| Crystal | Space group | System | Functional | Remark | Result |
|---|---|---|---|---|---|
| 1T-hafnium disulfide | - | As on the Hf site | HSE06 hybrid DFT | - | distance from the As atom to its nearest neighbour, S (charge 0) 2.44 Å; displacement of the As atom from the lattice site (charge 0) 0.01 Å; distance from the As atom to its nearest neighbour, S (charge -1) 2.50 Å; displacement of the As atom from the lattice site (charge -1) 0.01 Å |
| single Ca impurity atom in H-free SiOC glass with 9% C | - | Fermi level at mid-gap | PBEsol on r2SCAN geometries | not checked against measurements; the glass is a bond-switching model | most stable charge state 2 e |
| 4H-SiC | P63mc | Mg on Si's site next to interstitial H, 4H polytype, charge 0, spin 1/2, on the quasi-cubic site of Si, about C1 symmetry, nucleus: C with 3 Si at 1.85 to 1.87 Å and 1 Mg at 2.07 Å, with the most spin | r2SCAN on HSE06 geometries | in a test radical the isotropic part was over 25% off the all-electron value | isotropic ¹³C hyperfine coupling a 63.3 MHz; axial ¹³C hyperfine coupling b (A∥ = a + 2b) 40.6 MHz |
| dimolybdenum carbide (Mo2C) | Pbcn | bound H–vacancy pair, with the vacancy on the C site,, H next to 6 Mo, including the vacancy's formation, H taken from H2 gas, removed C referred to the pure element | r2SCAN+rVV10 on rescaled r2SCAN geometries | not checked against measurements | solution energy (without zero-point energy) 0.54 eV; solution energy (with zero-point energy from r2SCAN) 0.57 eV |
| pristine (0001) face of the α polymorph of Al2O3 | - | ordered monolayer of the alcohol C12H26O (R-OH → RO* + H*, R = dodecyl, H* on a surface anion), 3.41 molecules per nm², 2 per cell | optB88-vdW on rev-vdW-DF2 geometries | not checked against measurements | reaction energy per molecule (from the uncoated surface and the gas, negative if favourable) -3.10 eV |
| ruthenium monosilicide (RuSi) | Pm-3m | bound C–vacancy pair, with the vacancy on the Ru site,, C next to 2 Si and 3 Ru | r2SCAN meta-GGA | rough, from a coarse k-mesh | relaxation volume 5.2 Å³ |
| gas-phase electron-impact dissociative ionization ZrF4(PH3) + e⁻ → PH3⁺ + ZrF4 + 2e⁻ | - | - | ωB97M-V//ωB97X-D3(BJ) | not checked against measurements | thermochemical threshold energy at 0 K 10.20 eV |
| gas-phase dissociative electron attachment e⁻ + SiMe2(SiMe3) → SiMe2 + SiMe3⁻ | - | - | r2SCAN-D4//ωB97X-D3(BJ) | not checked against measurements | thermochemical threshold energy at 0 K 1.83 eV |
| Mo(110), with half a layer of O in threefold hollows (2×1) | - | Ru atom (bonded to 4 O) of intact adsorbed RuO4, coverage 0.89 per nm² | r2SCAN on r2SCAN+rVV10 geometries | partly dissociated, with a bond stretched by over 18%; at best metastable, as a reacted form is lower; a bond of the surface opens | Bader charge of Ru (ground state) 1.48 e; Bader charge of Ru (with the core hole, counting its charge) 1.09 e; adsorbate's gain of Bader electrons with the core hole (which overstates the charge transfer) 1.10 |
| osmium monosilicide (OsSi) | Pm-3m | paired Os and Si vacancies | r2SCAN meta-GGA | not checked against measurements; a lower path may exist; uses lower magnetic states in which it wasn't relaxed | migration volume 1.1 Å³; Vineyard attempt frequency 2.6 THz; magnitude of the saddle's imaginary frequency 3.4 THz |
| oxygen interstitial close to the amorphous Al2O3/amorphous InGa3Zn2O8 interface | - | 1.6 Å into the amorphous InGa3Zn2O8 from interface 2, bonded to 1 O at charge +2, bonded to 2 Ga + 1 Zn at charge -2 | HSE06 hybrid DFT | one site in one model | net spin moment (charge state +1) 1 μB; length of the O atom's shortest bond, to O (charge state +1) 1.3 Å; intrinsic atomic orbital (IAO) charge of the O atom (charge state +1) -0.19 e; largest Hirshfeld spin of one atom, on O (charge state +1) 0.46 μB |
| amorphous SiO2 surface at a coverage of 4.1 OH per nm² | - | O atom (in a molecule with no bond to the surface; bonded to C; one of 3 alike) of intact adsorbed tricarbonyl(1,3-cyclohexadiene)ruthenium, coverage 0.69 per nm² | r2SCAN+rVV10 | one small patch, and a learned potential made the glass; the surface is metastable, as it has a lower form | bond length O-C 1.14 Å; height above the adsorbate-free surface's top heavy atom -2.9 Å |
| β-silicon nitride | - | B on the Si site adjacent to B on the Si site, charge -1, spin 1/2, about Cs symmetry, nucleus: N with 1 B at 1.60 Å and 2 Si at 1.73 Å, 2.7 Å from the atom with the most spin, mean of 2 alike | PBEsol on HSE06 geometries | - | isotropic ¹⁴N hyperfine coupling a 2.39 MHz; axial ¹⁴N hyperfine coupling b (A∥ = a + 2b) 1.23 MHz; quadrupole coupling eQVzz/h of ¹⁴N -2.43 MHz; net spin on the atom (in its Voronoi cell) 0.021 electrons |
| amorphous InGaZnO4 with a low mass density of 4.75 g cm⁻³ | - | O atom (bonded to 2 Ga and 1 Zn; 2.22 Å from the defect) at interstitial H (charge -1; as a hydroxyl; nearest metals In at 2.7 Å, In at 2.8 Å, In at 2.8 Å, Ga at 2.8 Å and Ga at 2.9 Å) | HSE06 on r2SCAN geometries | such values missed their lab check; a learned potential made the glass; it may ionize in a larger cell; metals trap two of the electrons, and in HSE06 such forms are almost never as stable as charge +1; includes a lasting rearrangement of the glass | quadrupole coupling C_Q of ¹⁷O 5.20 MHz |
| bixbyite indium oxide | Ia-3 | Li on the In site, in its lowest form at each charge | r2SCAN meta-GGA | not checked against measurements | transition level above valence band (0/-2) 0.91 eV; pressure coefficient of the transition level's height above the valence band (0/-2) 10 meV/GPa; pressure coefficient of the transition level's depth below the conduction band (0/-2) 24 meV/GPa |
| reaction of the adsorbed tetramethylethylenediamine complex Ni(tmeda)Cl2 with adsorbed Al(CH3)3 to yield the adsorbates Ni(tmeda)Cl and Al(CH3)3Cl on NiAl(110) terminated by aluminum and nickel | - | tmeda: tetramethylethylenediamine | optB88-vdW//rev-vdW-DF2 | the same calculation in rev-vdW-DF2 missed its lab check; close to its periodic image, so may depend on the cell's size; the path may rise further; only an estimate, as no saddle converged; further bonds break past the saddle | activation barrier from the separately adsorbed reactants 0.27 eV |
| gaseous PtF⁺ | - | cation of: platinum monofluoride | ωB97M-V//ωB97X-D3(BJ) | a ground state's spin is unsure | ground-state spin multiplicity 3 |
| the hcp Ru(0001) / 7.2 O atoms per nm² / CsCl-type RuAl(110) junction | - | listed from the bottom up, matched at 15:8 surface cells, strained by up to 2%, close-packed rows parallel | RPBE | the same calculation in r2SCAN missed its lab check; an idealized interface; the parted faces rebuild; a lower structure may exist | work of separation (at the weakest cut) 1.80 J/m² |
| L21 Ru2NbAl | - | - | RPBE | not checked against measurements; it has a gap in HSE06, so may be no metal | ballistic conductance per area (across the (001) plane) 0.0594 ×10¹⁵ S/m²; ballistic conductance per area (across the (110) plane) 0.0621 ×10¹⁵ S/m²; ballistic conductance per area (across the (111) plane) 0.0631 ×10¹⁵ S/m²; ballistic conductance per area (mean over all planes) 0.0617 ×10¹⁵ S/m² |
| Cl-covered Si0.75Ge0.25(001)-(2×1) under −1.0% epitaxial strain, commensurate with Si | - | reaction H2(g) + Cl* → H* + HCl(g) (exchange with a surface group; the two bonds swap partners) at a surface Si atom, 2.36 nm² cell | transition-state theory on RPBE//r2SCAN+rVV10 | not checked against measurements; one random arrangement of the alloy | log10 of the rate of crossing the barrier in s⁻¹ (from the gas at 1 Torr, per free site, 400 °C) -13.5; log10 of the rate of crossing the barrier in s⁻¹ (from the gas at 1 Torr, per free site, 600 °C) -9.4; log10 of the rate of crossing the barrier in s⁻¹ (from the gas at 1 Torr, per free site, 800 °C) -6.8; log10 of the rate of crossing the barrier in s⁻¹ (from the gas at 1 Torr, per free site, 1000 °C) -5.0 |
| the gas-phase dissociative electron attachment e⁻ + WFCl2 → WCl2 + F⁻ | - | - | CCSD(T)//ωB97X-D3(BJ) | not checked against measurements; a ground state's spin is unsure | thermochemical threshold energy at 0 K 2.34 eV |
| Cu3Sn | P63/mmc | - | HSE06 hybrid DFT | not checked against measurements | Fermi surface area summed over both spins 30.6 Å⁻²; mean Fermi velocity 12.9 ×10⁵ m/s; density of states at the Fermi level 0.210 states/(eV atom) |
| amorphous form of Ga2O3 | - | O atom (of a hydroxyl; neighbours Ga at 1.97 Å (which has 5 O), Ga at 2.14 Å (5 O), Ga at 2.16 Å (4 O); H at 1.001 Å; 1.0 Å from the defect) at interstitial H (charge -1; as a hydroxyl; nearest metals Ga at 2.6 Å, Ga at 2.6 Å, Ga at 2.8 Å, Ga at 2.8 Å and Ga at 2.9 Å) | LAK ΔSCF on r2SCAN geometries | a learned potential made the glass; metals trap two of the electrons, and in HSE06 such forms are almost never as stable as charge +1; without the cell's charged background, about 0.2 eV higher per unit of positive charge | core-level O 1s binding-energy shift (relative to its element's mean in the defect-free film) 0.43 eV |
| BClBr⁻(g) → BBr⁻(g) + Cl(g) | - | - | ωB97M-V//ωB97X-D3(BJ) | not checked against measurements | dissociation energy at 0 K 4.92 eV |
| aqueous conversion of [Fe(C6H4O2)(H2O)4] (octahedral, quintet, ligand bound by 2 phenolic O) to [Fe(C6H5O2)(OH)(H2O)2] (trigonal bipyramidal, quintet, ligand bound by 1 phenolic O and 1 phenolic OH, protonated at coordinated phenolic O) | - | balanced by liquid water; ligand, in any protonation state: catecholate | LC-ωPBE-D3(BJ)/SMD//B3LYP-D4 with no outer waters | not checked against measurements | standard Gibbs energy change at 25 °C -1.0 kJ/mol |
| one excess Ag atom in hydrogenated a-Si with 10% H | - | charge 0, mean over cells | DD-PBE0 on r2SCAN geometries | not checked against measurements; a learned potential made the glass; charge or spin leaves the guest in some cells; a saddle is unconfirmed; an electronic state is unsure | barrier to migrate 10 Å from its lowest site 1.32 eV |
| gaseous Mo(tBu)F5⁻ | - | doublet, anion of: (tert-butyl)pentafluoromolybdenum | ωB97X-D3(BJ) | - | zero-point energy 3.600 eV |
| antipolar orthorhombic (Pbca) HfO2 with Si on 6.25% of the cation sites | - | clamped to the polar phase's (111) plane at -2% biaxial strain, in its own lowest orientation, one quasi-random Hf30Si2O64 cell | DFT (PBEsol) | not checked against measurements | shortest edge of the pseudocubic cell 4.950 Å; middle edge of the pseudocubic cell 4.999 Å; longest edge of the pseudocubic cell 5.161 Å |
| H transfer to the surface, SiHOC(CH3)(CHC(CH3)(O))* → SiOC(CH3)(CHC(CH3)(O))* + H*, on Si-terminated NiSi2(111) | - | - | RPBE//rev-vdW-DF2 | - | activation barrier from the adsorbed reactant 0.71 eV |
| bare W(110) surface | - | tetrakis(dimethylamido)hafnium adsorbed on a full inhibitor layer of ethanethiol (bound by EtSH → C2H5S* + ½ H2; 6.1 per nm²), 1.48 nm² cell | rev-vdW-DF2//r2SCAN+rVV10 | not checked against measurements | molecular adsorption energy (negative if bound) -0.43 eV |
| borophosphosilicate glass (BPSG) with 3 B and 2 P atoms per 14 Si atoms (Si28B6P4O75 cell) | - | reaction Si-O + NH3 → Si-NH2 + H-O of one molecule with one Si-O bond, at one 1.65 Å bond picked for a low product, with the attacked Si bonded to 4 O, and the leaving O to 1 P and 1 Si at an angle of 137° to the bond | r2SCAN on r2SCAN+rVV10 geometries | the same calculation in r2SCAN+rVV10 missed its lab check on reaction energies; the glass is a bond-switching model | reaction energy (from the free gas and the empty glass, negative if favourable) -0.04 eV |
| Ru(0001) slab, initially bare, with H surface coverage of 15.9 atoms per square nanometre | - | removal of one surface atom as Ru(g), 0.76 nm² cell | RPBE//r2SCAN+rVV10 | not checked against measurements; an upper bound | removal energy (at the easiest site found, with any ligands taken from the surface) 7.54 eV |